First-principles data

1. AmBr$_{2}$F (space group Cm): r2SCAN+rVV10 formation energy -2.60 eV atom⁻¹